With optB86b-vdW on r²SCAN geometries, we obtain for Ag in solid solution in Al2 Cu1 (No. 140) (chemical-potential range limited by precipitation of the pure elements or by vacancies forming spontaneously, without other compounds as competing phases) (remark: the same calculation in r2SCAN missed its lab check) an activation energy for Al-vacancy-mediated diffusion at equilibrium under Cu-rich conditions, referenced to the most stable site of 1.57 eV and an equilibrium activation energy for diffusion by the Al vacancy mechanism, relative to its most stable site (Al-rich limit) of 2.13 eV.
With optB86b-vdW on r²SCAN geometries, we obtain for Na in solid solution in Al3 Sc1 (No. 221) (chemical-potential range limited by precipitation of the pure elements or by vacancies forming spontaneously, without other compounds as competing phases) (remark: the same calculation in r2SCAN missed its lab check) an equilibrium activation energy for diffusion by the Al vacancy mechanism, relative to its most stable site (Al-rich limit) of 3.49 eV and an activation energy for Al-vacancy-mediated diffusion at equilibrium under Sc-rich conditions, referenced to the most stable site of 1.77 eV.